First-principles data

compound, system, functional, remark, result
non-crystalline In-Zn oxide of metal composition In:Zn = 5:1, "In atom (bonded to 5 O at 2.06 to 2.29 Å), defect-free, quenched sample 5", r²SCAN, "such values missed their lab check, which had only other elements; a learned potential made the glass", ¹¹⁵In quadrupolar coupling constant C_Q 235 MHz; electric field gradient asymmetry parameter 0.38
non-crystalline In-Zn oxide of metal composition In:Zn = 2:1, "In atom (bonded to 6 O at 2.11 to 2.51 Å), defect-free, quenched sample 7", HSE06 on r2SCAN geometries, "such values missed their lab check, which had only other elements; a learned potential made the glass; the sign means little, as η is near 1", ¹¹⁵In quadrupolar coupling constant C_Q 158 MHz
non-crystalline In-Zn oxide of metal composition In:Zn = 1:1, "In atom (bonded to 5 O; 2.72 Å from the defect) at interstitial H (charge +1; as a hydroxyl; nearest metals Zn at 2.5 Å, Zn at 2.5 Å, Zn at 2.5 Å, In at 2.7 Å and In at 2.8 Å)", HSE06 on r2SCAN geometries, "such values missed their lab check, which had only other elements; a learned potential made the glass; includes a lasting rearrangement of the glass", ¹¹⁵In quadrupolar coupling constant C_Q 212 MHz
amorphous In2O3, "In atom (bonded to 6 O at 2.18 to 2.29 Å), defect-free, quenched sample 5", HSE06 on r2SCAN geometries, "such values missed their lab check, which had only other elements; a learned potential made the glass", ¹¹⁵In quadrupolar coupling constant C_Q 183 MHz